DFT results

DFT (r2SCAN) gives dissolved W in Cu in Fm-3m (remark: this method missed its lab check on differences between solutes) an equilibrium activation energy of diffusion by vacancies, from its most stable site of 2.26 eV.

DFT (r2SCAN) gives solute Ag atoms in cubic iridium in No. 225 (remark: this method missed its lab check on differences between solutes) an equilibrium activation energy of diffusion by vacancies, from its most stable site of 4.02 eV.

DFT (r2SCAN) gives solute Co atoms in cubic tungsten in No. 223 (remark: this method missed its lab check on differences between solutes) an equilibrium activation energy of diffusion by vacancies, from its most stable site of 6.65 eV.